Calculated properties

Within DFT (PBEsol), the band of the antisymmetric deformation of CH3 bonded to Ga (4 modes per cell) at the reacting site after the step O-SiMe3* + GaMe3 → O-GaMe2* + SiMe4 (earlier: SiMe3(NMe2) binds at O-H and loses NMe2 as HNMe2) on low-cristobalite SiO2(101) (single-silanol coverage: 4.9 nm⁻²) (cell area 1.6 nm²) (remark: not checked against measurements; the product may have lower forms; rough, from few k-points) is found to have an in-plane IR intensity per cell (x + y) of 12 km/mol.